Simulation summary

Q: What does r2SCAN+rVV10 give for ordered Hf0.2Zr0.8Se2 (#164) (+3% strain along [11-20], no Poisson relaxation)?
A: The mean distance to the nearest neighbour is 2.685 Å, the shortest distance from Se to its first shell of neighbours is 2.672 Å and the longest distance from Se to its first shell of neighbours is 2.711 Å.

Task: estimate the r2SCAN meta-GGA result for GaIn2AlN4 (Cmmm) (on the lattice of ScIn2AlN4).
Answer: mean distance to the nearest neighbour 2.099 Å and mean distance from the Ga site to its 6 nearest neighbours 2.284 Å